| crystal | system | functional | remark | result |
|---|---|---|---|---|
| low-cristobalite SiO2(101) (single-silanol coverage: 4.9 nm⁻²) | band of the Si-O stretch of O bonded to Hf and Si (mixed with the Hf-O stretch of O bonded to Hf and Si; one mode per cell) at the reacting site before the step O-Hf(C5H5)(NMe2)2* → O-HfH(C5H5)(NMe2)* + MeN=CH2 (earlier: HfCp(NMe2)3 binds at O-H and loses NMe2 as HNMe2), 1.6 nm² cell | PBEsol | - | ⟨d⟩ of the stretching bonds 1.612 angstrom |
| amorphous InGaZnO4 with 6.9 OH per nm² | band of the In-O stretch of OH bonded to Al and In (mixed with the bend of OH bonded to Al and In; the lower in wavenumber of 2 such; one mode per cell) at the reacting site before the step O-H* + O-AlMe2* → (O)2AlMe* + CH4 (earlier: AlMe3 monomer binds at O-H and loses Me as CH4), 1.2 nm² cell | r2SCAN+rVV10 | one small patch, and a learned potential made the glass | ⟨d⟩ of the stretching bonds 2.182 angstrom |
| OH-terminated α-Al2O3(0001) with 15.3 bridging OH nm⁻² | band of the O-H stretch of OH bonded to two Al (the higher in wavenumber of 2 such; 2 modes per cell) at the reacting site before the step O-H* + Ru(EtCp)2 → O-Ru(EtCp)* + EtCpH, 1.4 nm² cell | rev-vdW-DF2 | - | ⟨d⟩ of the stretching bonds 0.968 angstrom |
| hydroxylated hexagonal La2O3(0001) at a coverage of 10.0 OH per nm² | band of the O-H stretch of weakly hydrogen-bonded OH bonded to Hf and two La (one mode per cell) at the reacting site after the step O-H* + HfCl4 → O-HfCl3* + HCl, 1.2 nm² cell | r2SCAN+rVV10 | one of several forms of this termination; the product may have lower forms | ⟨d⟩ of the stretching bonds 0.969 angstrom; Cartesian interatomic force constant along the bond 46.3 eV/Å²; hydrogen-bonded H···Cl separation 2.63 angstrom |
| otherwise H-terminated Si(001)-2×1 | band of the Si-H stretch of SiH bonded to three Si (one mode per cell) at the reacting site after the step Ge2H6(g) → Ge2H5* + H* (at the two atoms of one dimer (bare Si and bare Si)), 2.4 nm² cell | rev-vdW-DF2 | the product may have lower forms | ⟨d⟩ of the stretching bonds 1.506 angstrom |
| hydroxylated (-111)-oriented monoclinic HfO2 surface with 2.3 × 10¹⁴ terminal and 2.3 × 10¹⁴ bridging OH per cm² | band of the antisymmetric C-H stretch of CH3 bonded to C (2 modes per cell) at the reacting site after the step O-H* + Si(nPr)Cl3 → O-Si(nPr)Cl2* + HCl, 1.3 nm² cell | PBEsol | the product may have lower forms | ⟨d⟩ of the stretching bonds 1.104 angstrom |
| β-Si3N4(0001) with surface densities of 6.0 nm⁻² for NH2 and 6.0 nm⁻² for NH | band of the N-H stretch of hydrogen-bonded NH bonded to two Si (the higher in wavenumber of 2 such; one mode per cell) at the reacting site after the step N-H* + SiHCl3 → N-SiHCl2* + HCl, 1.5 nm² cell | r2SCAN+rVV10 | the product may have lower forms | ⟨d⟩ of the stretching bonds 1.025 angstrom; Cartesian interatomic force constant along the bond 36.4 eV/Å²; hydrogen-bonded H···N separation 2.14 angstrom |